First-principles data

* wurtzite gallium(III) nitride, As at the Ga position, defect charge q = 0, n_def = 1 × 10^20 cm^-3, orientation-averaged: PBEsol (partly with r2SCAN force constants) + T-matrix and Boltzmann transport (remark: the same calculation in r2SCAN missed its lab check) lattice contribution to thermal conductivity at 300 K including boundary scattering with Lb = 20 nm 15.5 W/m-K, lattice contribution to thermal conductivity at 300 K including boundary scattering with Lb = 100 nm 32.4 W/m-K, lattice contribution to thermal conductivity at 300 K including boundary scattering with Lb = 1000 nm 57.1 W/m-K